1. reaction SO2(OH)(g) → SO(OH)(g) + O(g): r2SCAN-D4//ωB97X-D3(BJ) (remark: not checked against measurements) bond dissociation energy at 0 K 4.02 eV
2. low-density a-InGaZnO4 (ρ = 5.24 g/cm³), Ga atom (bonded to 4 O at 1.81 to 1.88 Å) (the 2nd highest in coupling of 4 such), no defects, quench #3: LAK on r2SCAN geometries (remark: such values missed their lab check; a learned potential made the glass) quadrupole coupling C_Q of ⁷¹Ga -9.0 MHz
3. ZrO2 in the tetragonal P42/nmc structure with Ba replacing 9.38% of the cations, charge-balanced by vacancies on 4.69% of the O sites, fully relaxed, single Zr29Ba3O61 SQS: r2SCAN+rVV10 (remark: the tetragonal cell is distorted, and is tetragonal only on average) volume per cation site 34.75 Å³
4. solid Cu2(C12H30N5Si2)2 (C12H30N5Si2 has SMILES CN(C)C(=N[Si](C)(C)C)N=C([N-][Si](C)(C)C)N(C)C), C2/c molecular crystal with 2 formula units in the primitive unit cell: rev-vdW-DF2 density 1.306 g/cm³, lattice constant along the unique axis 15.574 Å
5. Si3N4, Si knock-on, β-Si3N4 type, single 22.6 eV recoil event from a site 4-fold coordinated by N, 182-atom simulation cell at 0 K, initial velocity ≈3° from one atom-to-neighbor bond vector, 3° from head-on with a bonded atom and 90° from the c-axis, N lying 1.7 Å along the initial line of flight and 0.1 Å off it: RPBE on r2SCAN geometries (remark: not checked against measurements) potential energy over the perfect crystal's (at the trajectory's highest frame) 15.48 eV
6. CCCH2CH2CCHCH2CH ring adsorbed on Rh(211): optB88-vdW//rev-vdW-DF2 (remark: the same calculation in rev-vdW-DF2 missed its lab check) formation energy (against CH4(g) and H2(g)) 7.31 eV
7. gas-phase abstraction Ni(EtCp)2 + H → Ni(cyclo[C(CH2CH2)CHCHCHCH])(EtCp) + H2: ωB97M-V//ωB97X-D3(BJ) (remark: spin-contaminated) Eckart tunneling factor at the highest transition state (100 °C) 3.5, Eckart tunneling factor at the highest transition state (200 °C) 2.1, Eckart tunneling factor at the highest transition state (300 °C) 1.7, Eckart tunneling factor at the highest transition state (400 °C) 1.5
8. Si-I, Au_Si–B_Si complex, charge +1, spin 1/2, about C3v symmetry, nucleus: Si with 4 Si at 2.35 to 2.38 Å, 7.92 Å from the atom with the most spin, mean of 3 alike: PBEsol on HSE06 geometries (remark: sensitive to the k-mesh; rough, as it's sensitive to the k-mesh; the isotropic part lacks core polarization) isotropic ²⁹Si hyperfine coupling a -3.28 MHz, axial ²⁹Si hyperfine coupling b (A∥ = a + 2b) -1.25 MHz
9. Ti5Si3 (space group P63/mcm), (10-10) surface, outer planes as cut: Ti2/Ti2/Si2/Si2 at depths of 0.0/0.5/0.9/2.3 Å: optB88-vdW//rev-vdW-DF2 (remark: not checked against measurements) surface energy (at mid-range chemical potentials) 2.49 J/m²
10. gas-phase dissociative ionization e⁻ + AlMe(OSiH3) → AlMe⁺ + SiH3O + 2 e⁻: B2GP-PLYP-D3(BJ)//ωB97X-D3(BJ) (remark: not checked against measurements) thermochemical threshold energy at 0 K 12.05 eV
11. Cu adatom on a free-standing 1T-PtSe2 monolayer with a nearest-neighbour Se divacancy across the layer, one vacancy in the top and one in the bottom face: r2SCAN+rVV10 (remark: not checked against measurements; may not be converged; leaving the opening costs more) barrier to pass through the sheet from where it lands 0.89 eV
12. rutile-type TiO2 with 2 substitutional Y on the Ti sublattice and 1 vacancy on the O sublattice per 8-formula-unit cell, lowest arrangement found, (110) film clamped to the lattice of SnO2, space group Imm2, the ideal rutile cell's axes a ≤ b: PBEsol (remark: not checked against measurements; for one orientation of the dopants) lattice constant a 4.724 Å, lattice constant b 4.724 Å, lattice constant c 3.218 Å, volume per formula unit 35.77 Å³, largest deviation of a cell angle from 90° 5.1 degrees
13. gaseous MnH(CO)4⁺, quartet, cation of: tetracarbonylhydridomanganese: ωB97X-D3(BJ) (remark: a ground state's spin is unsure) Mn-H distance 1.564 Å, shortest Mn-C distance (center to ligand) 1.988 Å, longest Mn-C distance (center to ligand) 2.245 Å, smallest C-Mn-C angle 98 degrees, largest C-Mn-C angle 146 degrees, smallest C-Mn-H angle 78 degrees
14. free pair of neutral calcium and tungsten atoms, most stable electronic state found within the spin-unrestricted approach: scalar-relativistic Hartree-Fock (remark: unlike r2SCAN's) net number of unpaired spins (1.4 Å apart) 2, net number of unpaired spins (1.5 Å apart) 4, net number of unpaired spins (1.6 Å apart) 4, net number of unpaired spins (1.8 Å apart) 4, net number of unpaired spins (2 Å apart) 6, net number of unpaired spins (2.2 Å apart) 6
15. amorphous In-Ga-Zn oxide (In:Ga:Zn = 4:2:3), In atom (neighbours O at 2.04, 2.13, 2.14 and 2.15 Å; nearest metal Ga at 2.90 Å; 1.95 Å from the defect) at an O vacancy (charge +1; the missing O was bonded to 1 In, 1 Ga and 1 Zn; nearest metals Ga at 1.7 Å, In at 2.0 Å, Zn at 2.3 Å, In at 3.2 Å and Zn at 3.4 Å): r2SCAN (remark: a learned potential made the glass; this form is never the stable one in HSE06) net s spin on the atom (in its PAW sphere) 0.024 electrons, net p spin on the atom (in its PAW sphere) 0.036 electrons, net d spin on the atom (in its PAW sphere) 0.013 electrons
16. free pair of neutral molybdenum and antimony atoms, ΔE = E_pair − ΣE_atom, lowest electronic state identified: scalar-relativistic Hartree-Fock (remark: not checked against measurements) interaction energy (0.35 Å apart) 8423.3 eV, interaction energy (0.4 Å apart) 5782.8 eV, interaction energy (0.45 Å apart) 4151.1 eV, interaction energy (0.5 Å apart) 3084.1 eV, interaction energy (0.6 Å apart) 1781.2 eV, interaction energy (0.7 Å apart) 1036.0 eV
17. thermal ALD of PtSi on Si-terminated PtSi(011) (axes b < a < c) from Pt(MeCp)(CH3)3, then SiHCl3, then H2, doses: 10 Pa for 2 s then 100 Pa for 10 s then 100 Pa for 10 s, with 5 s purges: a mean-field microkinetic model on rev-vdW-DF2 (worse than guessing on published processes) (remark: this model missed its lab check; growth from the precursor alone may be false; the model has no sink for the precursor's carbon, so any that stays limits growth; saturation is unsure, as dense layers rebuild the surface; self-limited growth, off the film's composition, with solid C favoured; not yet steady) net Pt growth per cycle (400 °C) 0.48 atoms/nm², net Si growth per cycle (400 °C) 0.12 atoms/nm²
18. amorphous SiO2 with 4.1 OH per nm², dicarbonyl(cyclopentadienyl)(ethyl)ruthenium adsorbed on a full inhibitor layer of (dimethylamino)trimethylsilane (bound by SiMe3(NMe2) + H* → SiC3H9* + C2H7N; 2.8 per nm²), 1.45 nm² cell, gas at 10 Pa: transition-state theory on ωB97M-V//r2SCAN+rVV10 (remark: not checked against measurements; one patch of a glass that a learned potential made; the slab has a lower form; with estimated vibrations) log10 of the equilibrium fractional coverage by the intact molecule, ignoring reactions (250 °C) -8.0
19. gaseous (ethyldimethylamine)trihydridoaluminium (AlH3(NEtMe2)), C atom (bonded to 3 H and C), isolated, in vacuum: r2SCAN ΔSCF on r2SCAN+rVV10 geometries (remark: its lab check passed, but lacked some of these elements) core-level C 1s binding energy (from the vacuum level, calibrated to one measured line) 290.97 eV, core-level C 1s binding-energy shift (relative to C bonded to 4 H in gaseous CH4) 0.13 eV, initial-state part of the C 1s shift (relative to C bonded to 4 H in gaseous CH4) 0.78 eV, final-state (screening) part of the C 1s shift (relative to C bonded to 4 H in gaseous CH4) -0.65 eV
20. free pair of neutral zinc and thallium atoms, lowest-energy electronic solution found: scalar-relativistic r2SCAN energy of the next electron configuration found above the lowest (1.6 Å apart) 0.49 eV, energy of the next electron configuration found above the lowest (2.4 Å apart) 0.78 eV, energy of the next electron configuration found above the lowest (2.6 Å apart) 0.53 eV
21. AlN in the flat-layer P6_3/mmc-type hexagonal structure (planarity imposed), 16.7% of cation sites occupied by B, on a wurtzite-phase (0001) template at -2% epitaxial strain, single quasirandom Al40B8N48 supercell: r2SCAN+rVV10 effective coordination number of Al 3.5, mean bond length of Al 1.808 Å, effective coordination number of B 3.0, mean bond length of B 1.469 Å, effective coordination number of N 2.8, mean bond length of N 1.691 Å
22. bare Pt(111), reaction HfCl4 → HfCl3* + Cl* at a full inhibitor layer of 3-hexyne (bound by hexyne → C6H9* + ½ H2; 3.0 per nm²), less one molecule per cell,, 1.67 nm² cell, gas at 10 Pa: transition-state theory on rev-vdW-DF2//r2SCAN+rVV10 (remark: not checked against measurements; with estimated vibrations) Arrhenius activation energy of the reaction from the adsorbed state (250 °C) 0.49 eV, log10 of the rate constant of the reaction from the adsorbed state in s⁻¹ (250 °C) 8.4, log10 of the reverse rate constant in s⁻¹ (250 °C) 11.4, log10 of the forward rate per site in s⁻¹, ignoring the reverse reaction (250 °C) 4.1
23. adsorbed tin cluster of 3 atoms on single-layer MoS2, unreacted on the surface: r2SCAN+rVV10 (remark: this method missed its lab check) energy of the heaped or upright form less the flat-lying form 0.47 eV
24. the aqueous cleavage of the P-O bond of [P(O)(OH)2-OP(O)2(OH)]⁻ by water, 3 further explicit waters, in pure water, direct path with no adduct: PBE0-D3(BJ)/SMD//B3LYP-D4 (remark: this method missed its lab check) Gibbs energy barrier at 25 °C (largest rise from the reactants or any minimum reached first) 124.2 kJ/mol, log10 of the Eyring rate per bond in s⁻¹ (25 °C, in pure water) -9.0